{"formula": "Fr₃TcO₄", "sg": "Pmn2₁", "xc": "r2SCAN+rVV10", "number of electrons in occupied 4d states per Tc atom": 4.7, "Tc 4d-band center vs. VBM (occupied states) [eV]": -5.00, "number of electrons in occupied 2p states per O atom": 5.0, "O 2p-band center vs. VBM (occupied states) [eV]": -4.34}
{"formula": "MnSc₂ZrS₆", "sg": "R3", "xc": "r2SCAN", "number of electrons in occupied 3d states per Mn atom": 5.3, "Mn 3d-band center vs. VBM (occupied states) [eV]": -2.60, "number of electrons in occupied 3d states per Sc atom": 1.6, "number of electrons in occupied 4d states per Zr atom": 2.5, "number of electrons in occupied 3p states per S atom": 4.8, "S 3p-band center vs. VBM (occupied states) [eV]": -2.57}
{"formula": "YPtSn₄", "sg": "Cmcm", "xc": "r2SCAN", "number of electrons in occupied 4d states per Y atom": 2.1, "Y 4d-band center vs. E_F (occupied states) [eV]": -2.62, "number of electrons in occupied 5d states per Pt atom": 9.0, "Pt 5d-band center vs. E_F (occupied states) [eV]": -4.01, "number of electrons in occupied 5s states per Sn atom": 1.5, "Sn 5s-band center vs. E_F (occupied states) [eV]": -7.42}
{"formula": "La6Co2In", "sg": "C2/m", "xc": "r2SCAN", "number of electrons in occupied 5d states per La atom": 2.3, "La 5d-band center vs. E_F (occupied states) [eV]": -1.48, "number of electrons in occupied 4f states per La atom": 0.2, "La 4f-band center vs. E_F (occupied states) [eV]": -1.23, "number of electrons in occupied 3d states per Co atom": 7.9, "Co 3d-band center vs. E_F (occupied states) [eV]": -1.72}
{"formula": "K3UO2F5", "sg": "I41/a", "xc": "r2SCAN", "number of electrons in occupied 3p states per K atom": 6.0, "K 3p-band center vs. VBM (occupied states) [eV]": -10.44, "number of electrons in occupied 6d states per U atom": 1.6, "U 6d-band center vs. VBM (occupied states) [eV]": -2.92, "number of electrons in occupied 5f states per U atom": 2.5, "U 5f-band center vs. VBM (occupied states) [eV]": -1.48}
{"formula": "Zr2Fe2Zn", "sg": "Immm", "xc": "r2SCAN", "number of electrons in occupied 4d states per Zr atom": 3.3, "Zr 4d-band center vs. E_F (occupied states) [eV]": -1.91, "number of electrons in occupied 3d states per Fe atom": 6.9, "Fe 3d-band center vs. E_F (occupied states) [eV]": -2.16, "number of electrons in occupied 3d states per Zn atom": 9.9, "Zn 3d-band center vs. E_F (occupied states) [eV]": -7.19}
{"formula": "NbRuTe₂", "sg": "P2₁/c", "xc": "r2SCAN+rVV10", "number of electrons in occupied 4d states per Ru atom": 7.3, "Ru 4d-band center vs. E_F (occupied states) [eV]": -2.85, "number of electrons in occupied 4d states per Nb atom": 4.2, "Nb 4d-band center vs. E_F (occupied states) [eV]": -2.64, "number of electrons in occupied 5s states per Te atom": 1.8, "Te 5s-band center vs. E_F (occupied states) [eV]": -11.75}
{"formula": "Tl6TeO6", "sg": "R-3", "xc": "r2SCAN", "number of electrons in occupied 6s states per Tl atom": 1.7, "Tl 6s-band center vs. VBM (occupied states) [eV]": -3.51, "number of electrons in occupied 6p states per Tl atom": 0.8, "Tl 6p-band center vs. VBM (occupied states) [eV]": -2.96, "number of electrons in occupied 5s states per Te atom": 0.7, "Te 5s-band center vs. VBM (occupied states) [eV]": -9.32}
{"formula": "Y₂NiPt₃Ga₄", "sg": "P4̄m2", "xc": "r2SCAN", "number of electrons in occupied 4d states per Y atom": 1.9, "Y 4d-band center vs. E_F (occupied states) [eV]": -2.78, "number of electrons in occupied 3d states per Ni atom": 8.8, "Ni 3d-band center vs. E_F (occupied states) [eV]": -1.91, "number of electrons in occupied 5d states per Pt atom": 9.0, "Pt 5d-band center vs. E_F (occupied states) [eV]": -3.85}
{"formula": "CaZn5", "sg": "Cmcm", "xc": "r2SCAN", "number of electrons in occupied 3d states per Zn atom": 10, "Zn 3d-band center vs. E_F (occupied states) [eV]": -7.63}
{"formula": "C₈H₁₆CuN₈Pt", "sg": "P1̄", "xc": "r2SCAN+rVV10", "number of electrons in occupied 3d states per Cu atom": 9.3, "Cu 3d-band center vs. VBM (occupied states) [eV]": -2.22, "number of electrons in occupied 5d states per Pt atom": 8.6, "Pt 5d-band center vs. VBM (occupied states) [eV]": -3.52, "number of electrons in occupied 2p states per C atom": 2.7, "C 2p-band center vs. VBM (occupied states) [eV]": -5.29}
{"formula": "V₂Ru₃Si₂", "sg": "R3m", "xc": "r2SCAN", "number of electrons in occupied 3d states per V atom": 3.7, "V 3d-band center vs. E_F (occupied states) [eV]": -2.30, "number of electrons in occupied 4d states per Ru atom": 7.4, "Ru 4d-band center vs. E_F (occupied states) [eV]": -3.03, "number of electrons in occupied 3p states per Si atom": 2.9, "Si 3p-band center vs. E_F (occupied states) [eV]": -3.89}
{"formula": "C14H20N2O2", "sg": "P21/c", "xc": "r2SCAN+rVV10", "number of electrons in occupied 2p states per N atom": 3.3, "N 2p-band center vs. VBM (occupied states) [eV]": -4.83}
{"formula": "MnPtZn₄", "sg": "P2₁/m", "xc": "r2SCAN", "number of electrons in occupied 3d states per Mn atom": 5.7, "Mn 3d-band center vs. E_F (occupied states) [eV]": -3.26, "number of electrons in occupied 5d states per Pt atom": 9.3, "Pt 5d-band center vs. E_F (occupied states) [eV]": -3.85, "number of electrons in occupied 3d states per Zn atom": 10, "Zn 3d-band center vs. E_F (occupied states) [eV]": -7.94}
{"formula": "K3IrCl6", "sg": "P21/c", "xc": "r2SCAN+rVV10", "number of electrons in occupied 3p states per K atom": 6.0, "K 3p-band center vs. VBM (occupied states) [eV]": -12.74, "number of electrons in occupied 5d states per Ir atom": 7.4, "Ir 5d-band center vs. VBM (occupied states) [eV]": -2.04, "number of electrons in occupied 3p states per Cl atom": 5.5, "Cl 3p-band center vs. VBM (occupied states) [eV]": -2.93}
{"formula": "YSc₂Ga₄", "sg": "Immm", "xc": "r2SCAN", "number of electrons in occupied 4p states per Ga atom": 2.5, "Ga 4p-band center vs. E_F (occupied states) [eV]": -2.49}
{"formula": "Sr₂Rh₄ZnGe₃", "sg": "P4̄m2", "xc": "r2SCAN", "number of electrons in occupied 4p states per Ge atom": 3.0, "Ge 4p-band center vs. E_F (occupied states) [eV]": -3.44}
{"formula": "Zr4InC2Bi", "sg": "P-6m2", "xc": "r2SCAN", "number of electrons in occupied 2p states per C atom": 3.3, "C 2p-band center vs. E_F (occupied states) [eV]": -3.43, "number of electrons in occupied 6s states per Bi atom": 1.7, "Bi 6s-band center vs. E_F (occupied states) [eV]": -11.75, "number of electrons in occupied 6p states per Bi atom": 3.4, "Bi 6p-band center vs. E_F (occupied states) [eV]": -3.64}
{"formula": "YMgPd2Ga2", "sg": "P-3m1", "xc": "r2SCAN", "number of electrons in occupied 4d states per Y atom": 1.9, "Y 4d-band center vs. E_F (occupied states) [eV]": -2.35, "number of electrons in occupied 4d states per Pd atom": 9.3, "Pd 4d-band center vs. E_F (occupied states) [eV]": -3.51, "number of electrons in occupied 4s states per Ga atom": 1.3, "Ga 4s-band center vs. E_F (occupied states) [eV]": -6.69}
{"formula": "Ga₅Sn", "sg": "Immm", "xc": "r2SCAN", "number of electrons in occupied 5p states per Sn atom": 2.2, "Sn 5p-band center vs. E_F (occupied states) [eV]": -3.31}
{"formula": "Na3AmCl6", "sg": "R3", "xc": "r2SCAN+rVV10", "number of electrons in occupied 6d states per Am atom": 1.8, "number of electrons in occupied 5f states per Am atom": 6.2, "Am 5f-band center vs. VBM (occupied states) [eV]": -0.61, "number of electrons in occupied 3p states per Cl atom": 5.5, "Cl 3p-band center vs. VBM (occupied states) [eV]": -2.45}
{"formula": "CaIrPdSi2", "sg": "I-4m2", "xc": "r2SCAN", "number of electrons in occupied 5d states per Ir atom": 8.2, "Ir 5d-band center vs. E_F (occupied states) [eV]": -3.49, "number of electrons in occupied 4d states per Pd atom": 9.3, "Pd 4d-band center vs. E_F (occupied states) [eV]": -4.44, "number of electrons in occupied 3p states per Si atom": 3.1, "Si 3p-band center vs. E_F (occupied states) [eV]": -4.06}
{"formula": "Ca₅Zn₂Bi", "sg": "I4/mcm", "xc": "r2SCAN", "number of electrons in occupied 3d states per Zn atom": 10, "Zn 3d-band center vs. E_F (occupied states) [eV]": -7.23, "number of electrons in occupied 6s states per Bi atom": 1.9, "Bi 6s-band center vs. E_F (occupied states) [eV]": -11.07, "number of electrons in occupied 6p states per Bi atom": 4.9, "Bi 6p-band center vs. E_F (occupied states) [eV]": -2.59}
{"formula": "La₃Al₂I₂", "sg": "C2/m", "xc": "r2SCAN+rVV10", "number of electrons in occupied 5p states per I atom": 5.2, "I 5p-band center vs. E_F (occupied states) [eV]": -4.67}
{"formula": "CaAg₃", "sg": "P6₃/mmc", "xc": "r2SCAN", "number of electrons in occupied 4d states per Ag atom": 9.9, "Ag 4d-band center vs. E_F (occupied states) [eV]": -4.89}
{"formula": "Sr2Pd6PTe", "sg": "Pmmn", "xc": "r2SCAN", "number of electrons in occupied 4d states per Pd atom": 9.4, "Pd 4d-band center vs. E_F (occupied states) [eV]": -3.00, "number of electrons in occupied 3p states per P atom": 3.7, "P 3p-band center vs. E_F (occupied states) [eV]": -4.63, "number of electrons in occupied 5s states per Te atom": 1.7, "Te 5s-band center vs. E_F (occupied states) [eV]": -12.95}
{"formula": "FePdIrO₆", "sg": "P3̄1c", "xc": "r2SCAN+U", "number of electrons in occupied 2p states per O atom": 4.9, "O 2p-band center vs. E_F (occupied states) [eV]": -4.10}
{"formula": "CeZnGa", "sg": "P6₃/mmc", "xc": "r2SCAN", "number of electrons in occupied 5d states per Ce atom": 2.4, "Ce 5d-band center vs. E_F (occupied states) [eV]": -2.04, "number of electrons in occupied 4f states per Ce atom": 1.1, "Ce 4f-band center vs. E_F (occupied states) [eV]": -0.36, "number of electrons in occupied 3d states per Zn atom": 9.9, "Zn 3d-band center vs. E_F (occupied states) [eV]": -7.40}
{"formula": "CaPb₂UO₆", "sg": "P2₁/c", "xc": "r2SCAN", "number of electrons in occupied 5f states per U atom": 2.5, "U 5f-band center vs. VBM (occupied states) [eV]": -1.98, "number of electrons in occupied 2p states per O atom": 4.8, "O 2p-band center vs. VBM (occupied states) [eV]": -2.20}
{"formula": "λ-NdBO₃", "xc": "r2SCAN", "number of electrons in occupied 5d states per Nd atom": 1.1, "Nd 5d-band center vs. VBM (occupied states) [eV]": -2.90, "number of electrons in occupied 2p states per B atom": 1.0, "B 2p-band center vs. VBM (occupied states) [eV]": -4.28, "number of electrons in occupied 2p states per O atom": 4.9, "O 2p-band center vs. VBM (occupied states) [eV]": -2.51}
{"formula": "Mg8RuPd2", "sg": "Immm", "xc": "r2SCAN", "number of electrons in occupied 4d states per Ru atom": 8.2, "Ru 4d-band center vs. E_F (occupied states) [eV]": -1.48, "number of electrons in occupied 4d states per Pd atom": 9.7, "Pd 4d-band center vs. E_F (occupied states) [eV]": -3.29}
{"formula": "Mn₃NiPd₁₂", "sg": "P4/mmm", "xc": "r2SCAN", "number of electrons in occupied 3d states per Mn atom": 5.4, "Mn 3d-band center vs. E_F (occupied states) [eV]": -2.91, "number of electrons in occupied 3d states per Ni atom": 8.7, "Ni 3d-band center vs. E_F (occupied states) [eV]": -1.95, "number of electrons in occupied 4d states per Pd atom": 9.3, "Pd 4d-band center vs. E_F (occupied states) [eV]": -2.75}